| crystal | system | theory | remark | result |
|---|---|---|---|---|
| amorphous Hf2Si2O5N2 network | reaction Hf-O + H2 → Hf-H + H-O of one molecule with one Hf-O bond, pre-reaction complex at one 2.21 Å bond chosen for its low TS energy, attacked Hf coordinated by 6 O, leaving O by 3 Hf at 99° and 137° to that bond | r²SCAN+rVV10 | a learned potential made the glass | distance between the attacked Hf and the leaving O 2.21 angstrom; Hf···H separation of the attacked centre and the guest molecule's attacking atom 3.55 angstrom; distance between the attacking H of the molecule and the transferred H 0.76 angstrom; r(leaving O···transferred H) 3.37 angstrom |
| Si–O bond cleavage in Si(OH)3-OTi(OH)3 (titanium silicate cluster model) by HF in aqueous solution | explicit solvation by 3 further H2O, 1 mol dm⁻³ etchant, by an associative mechanism | PBE0-D3(BJ)/SMD//B3LYP-D4 | this method missed its lab check; the change with temperature is unreliable; the metal has fewer neighbors than in many solids, so may react far more easily than its film; the metal may hold too few waters; forms with a further bridge, which can be much lower, were left out | log10 of the reaction rate per bond in 1/s from the Eyring equation at 80 °C with 1 M etchant 4.7 |